Compound, System, Theory, Distance from C to In (the 4 nearest In) [Å]
zincblende indium(III) arsenide, "substitutional C impurity at the As site, in the q = -1 charge state", DFT (PBEsol), 2.26